First-principles data

fcc gold / r2SCAN / DOS near E_F (about ±0.2 eV) 0.270 states/eV per atom / mean magnitude of the group velocity on the Fermi surface 14.26 10⁵ m/s / direction-averaged Drude plasma frequency 9.135 eV / bulk resistivity × MFP, directional mean 8.518 10⁻¹⁶ Ω m² [expt.: plasma energy 9.1 eV (Drude model parameter)]
YNiGe2 (Amm2) / LAK / DOS near E_F (about ±0.2 eV) 0.464 states/eV per atom / mean magnitude of the group velocity on the Fermi surface 3.780 10⁵ m/s
HfV3C2N2 (Pmmm) / HSE06 / DOS near E_F (about ±0.2 eV) 0.236 states/eV per atom
ordered NbSe0.75S0.25 (P-6m2) / revTPSS (remark: doubtful: the average over energy may be far from the value at the Fermi level itself, and can even change the other way) / DOS near E_F (about ±0.2 eV) 0.535 states/eV per atom
Nb3As (Pm-3n) / WC / DOS near E_F (about ±0.2 eV) 0.588 states/eV per atom
CaZnAl4 (F-43m) / LDA / DOS near E_F (about ±0.2 eV) 0.466 states/eV per atom
NbCu2 (I4/mmm) / HSEsol / DOS near E_F (about ±0.2 eV) 0.631 states/eV per atom / mean magnitude of the group velocity on the Fermi surface 5.988 10⁵ m/s
WCdInF6 (P312) / WC (remark: doubtful: a missing or small moment may come from starting with too little spin, or none) / DOS near E_F (about ±0.2 eV) 1.433 states/eV per atom
L21 HfRu2Sn / PBEsol / DOS near E_F (about ±0.2 eV) 0.114 states/eV per atom
3R-NbSe2 (R3m), -1% biaxial strain in the (0001) plane / LDA / DOS near E_F (about ±0.2 eV) 0.852 states/eV per atom / mean magnitude of the group velocity on the Fermi surface 2.685 10⁵ m/s / strain energy per atom 2.646 meV atom⁻¹ / avg. in-plane stress (+ = tension) -1.995 GPa
Hf2ZrRh (P4/mmm) / PBEsol / DOS near E_F (about ±0.2 eV) 0.917 states/eV per atom / G_H 54.01 GPa / Young's modulus (Voigt–Reuss–Hill average) 143.1 GPa / elastic stiffness constant C11 200.8 GPa / elastic stiffness constant C12 123.1 GPa / elastic stiffness constant C13 102.3 GPa
TiRu4 (I4/m) / mBEEF / DOS near E_F (about ±0.2 eV) 1.119 states/eV per atom